crystal, space group, case, theory, remark, E − E(FM start) [meV per Co atom]
Co3Pd, "Imm2, No. 44", ferromagnetic (100) sheets with alternating magnetization, LDA (VWN), doubtful: it includes the strain energy of another functional's geometry, 244.1
LiCo2, "P63/mmc, No. 194", NM calculation, DFT (PBE), doubtful: it includes the strain energy of another functional's geometry, 209.5
dicobalt silicide, "Fm-3m, No. 225", ferromagnetic (111) sheets with alternating magnetization, r2SCAN meta-GGA, doubtful: it includes the strain energy of another functional's geometry, 3.18
shandite Co3Sn2S2, -, NM calculation, LDA+U, -, -52.35
CoZn, P6/mmm, spins alternating (0001) planes, DFT (PBEsol), doubtful: it includes the strain energy of another functional's geometry, 2.31
NbWCo6, "P-6m2, No. 187", ferromagnetic (0001) sheets with alternating magnetization, DFT-LDA, doubtful: it includes the strain energy of another functional's geometry, -3.91
TaWCo4, F-43m, spins alternating (001) planes, DFT (PBE), -, 2.96
Co3Zn2, "R-3m, No. 166", NM calculation, DFT-LDA, doubtful: it includes the strain energy of another functional's geometry, 13.17
MgCo2, "P63/mmc, No. 194", NM calculation, DFT (PBE), doubtful: it includes the strain energy of another functional's geometry, 65.42
YCo4B, "P6/mmm, No. 191", NM calculation, r2SCAN meta-GGA, doubtful: it includes the strain energy of another functional's geometry, 199.6
cobalt metal, "Fm-3m, No. 225", NM calculation, DFT (PBE), doubtful: it includes the strain energy of another functional's geometry, 141.3
TaCo4Al, "P-3m1, No. 164", NM calculation, DFT-LDA, doubtful: it includes the strain energy of another functional's geometry, 0.94
CoAg, "P3m1, No. 156", NM calculation, DFT-LDA, doubtful: it includes the strain energy of another functional's geometry, 225.3
L10 CoPt, P4/mmm, no spin, r2SCAN meta-GGA, doubtful: it includes the strain energy of another functional's geometry, 725.7
Ag3Co3Sn2, "R3m, No. 160", NM calculation, DFT-LDA, doubtful: it includes the strain energy of another functional's geometry, -12.32
GeCo, "Pm-3m, No. 221", ferromagnetic (111) sheets with alternating magnetization, DFT (PBEsol), doubtful: it includes the strain energy of another functional's geometry, 30.45